(10-10)-oriented hexagonal Sn3PdLa3Ge2 surface (space group P-62m, hexagonal), film thickness 6.6 Å
functional: DFT-PBEsol
surface energy: 0.78 J/m2

(0 0 1)-oriented monoclinic BeP2 surface (space group P21/c, monoclinic), film thickness 10.3 Å
functional: DFT-PBEsol
surface energy: 1.22 J/m2

(11-20)-oriented rhombohedral AuMn2C surface (space group R-3m, rhombohedral), film thickness 5.8 Å
functional: DFT-HSE06
remark: doubtful: it includes the strain energy of another functional's geometry
surface energy: 1.64 J/m2

TlAuI6 (space group C2/m), (010) surface, 11.2 Å film
functional: DFT-PBEsol
surface energy: 0.08 J/m2

(11-20)-oriented rhombohedral Zn6NiIrBa2 surface (space group R-3m, rhombohedral), film thickness 9.9 Å
functional: r2SCAN+rVV10
remark: doubtful: it includes the strain energy of another functional's geometry
surface energy: 1.15 J/m2

(0 0 1)-oriented tetragonal Ag3Pt2 surface (space group P42/m, tetragonal), film thickness 8.0 Å
functional: DFT-r2SCAN
surface energy: 1.45 J/m2

(11-20)-oriented trigonal GaBNP surface (space group P3m1, trigonal), film thickness 9.5 Å
functional: DFT-r2SCAN
surface energy: 1.08 J/m2

Sc2O (space group I41/amd), (101) surface, 11.9 Å film
functional: DFT-PBEsol
surface energy: 1.68 J/m2

(1 0 0)-oriented monoclinic Ni3Fe2Mn surface (space group C2/m, monoclinic), film thickness 3.7 Å
functional: SOGGA
remark: doubtful: it includes the strain energy of another functional's geometry
surface energy: 2.67 J/m2

(0 1 0)-oriented orthorhombic V2TiC2 surface (space group Immm, orthorhombic), film thickness 6.0 Å
functional: DFT-PBEsol
surface energy: 2.47 J/m2

(1 0 0)-oriented monoclinic Cu4Pt3 surface (space group C2/m, monoclinic), film thickness 10.4 Å
functional: PET-OMAD-S (machine-learned potential)
surface energy: 1.84 J/m2

AgGaS2 (space group Pmn21), (100) surface, 5.8 Å film
functional: PET-OMat-S (machine-learned potential)
surface energy: 0.20 J/m2

(1 1 1)-oriented cubic Se surface (space group Pm-3m, cubic), film thickness 9.7 Å
functional: r2SCAN+D3(BJ)-ATM
surface energy: 0.28 J/m2
expt.: Se (P3121): mean surface energy 0.291 J/m² (sessile drop)

(0 0 1)-oriented monoclinic BeLiN surface (space group P21/c, monoclinic), film thickness 11.8 Å
functional: DFT-r2SCAN
surface energy: 2.65 J/m2

(0 0 1)-oriented orthorhombic SnInZr surface (space group Cmcm, orthorhombic), film thickness 10.4 Å
functional: r2SCAN+SOC
remark: doubtful: it includes the strain energy of another functional's geometry
surface energy: 1.16 J/m2

(10-10)-oriented trigonal PdRhIr surface (space group P-3m1, trigonal), film thickness 7.0 Å
functional: DFT-HSE06
remark: doubtful: it includes the strain energy of another functional's geometry
surface energy: 2.31 J/m2

(0 0 1)-oriented orthorhombic CoLa3 surface (space group Pnma, orthorhombic), film thickness 9.7 Å
functional: DFT-HSE06
remark: doubtful: it includes the strain energy of another functional's geometry
surface energy: 0.92 J/m2

(1 1 1)-oriented cubic Pb3Yb surface (space group Pm-3m, cubic), film thickness 5.6 Å
functional: DFT-PBEsol
surface energy: 0.58 J/m2

(0 0 1)-oriented tetragonal SnNbHf surface (space group I4/mmm, tetragonal), film thickness 7.6 Å
functional: PET-OMAD-S (machine-learned potential)
surface energy: 1.02 J/m2

(0 0 1)-oriented cubic Ir2Ba surface (space group P4332, cubic), film thickness 8.4 Å
functional: DFT-PBEsol
surface energy: 1.46 J/m2

Ti5Fe4Ga (space group P4/mmm), (101) surface, 8.6 Å film
functional: SevenNet-0 (machine-learned potential)
surface energy: 2.17 J/m2

Ti2TaNbN4 (space group I4/mmm), (100) surface, 4.3 Å film
functional: HSEsol
remark: doubtful: it includes the strain energy of another functional's geometry
surface energy: 1.54 J/m2

(11-20)-oriented hexagonal GaNb4C2P surface (space group P-6m2, hexagonal), film thickness 6.4 Å
functional: DFT-r2SCAN
surface energy: 2.52 J/m2

(0 1 0)-oriented monoclinic GaCu2Y2 surface (space group C2/c, monoclinic), film thickness 8.1 Å
functional: DFT-PBEsol
surface energy: 1.42 J/m2